Calculated properties

[PBEsol] alpha-NiS in P63/mmc, Au substituting for Ni, 5.56% Au: density of states within about 0.4 eV of the Fermi level = 0.702 states/eV per atom
[r2SCAN] Mo2PAs3 in Cm: density of states within about 0.4 eV of the Fermi level = 0.304 states/eV per atom
[PBEsol] La-Pt-Au-Sn compound La2Pt3AuSn4 in Amm2: density of states within about 0.4 eV of the Fermi level = 0.504 states/eV per atom
[SCAN] Ti7WC4 (titanium tungsten carbide) in R3m: density of states within about 0.4 eV of the Fermi level = 0.589 states/eV per atom
[PBE] LiAg in P3m1, neutral Ag vacancy (site 1 of 2), 36-atom cell: density of states within about 0.4 eV of the Fermi level = 0.346 states/eV per atom
[PBE+D3(BJ)] SnNbVS6 in Cm, neutral S vacancy (next to 2 Sn and 1 V), 27-atom cell: density of states within about 0.4 eV of the Fermi level = 0.454 states/eV per atom, spin polarisation near the Fermi level = 4.58 %, net spin moment of the cell = 1.23 μB, largest spin moment on one atom = 0.741 μB
[LDA] Sn2PbSi5 (tin lead silicide) in Cm: density of states within about 0.4 eV of the Fermi level = 0.104 states/eV per atom
[r2SCAN] LaAuIn in P-62m, Ag substituting for Au (next to 6 In and 3 La), 1 in 9: density of states within about 0.4 eV of the Fermi level = 0.523 states/eV per atom